Within ωB97M-V//ωB97X-D3(BJ), the gas-phase electron-impact dissociative ionization GeF(OH)$_2$ + e⁻ → OH⁺ + GeF(OH) + 2e⁻ (remark: not checked against measurements) is found to have a minimum energy thermochemically required for the reaction at 0 K of 14.86 eV.